Task: estimate the DFT-PBE result for the (100) facet of InN2Y [P4/nmm] (3.4 Å film).
Answer: mean nearest-neighbour (NN) spacing 2.181 angstrom, film thickness (nucleus to nucleus) 1.724 angstrom and shortest nearest-neighbor distance 2.179 angstrom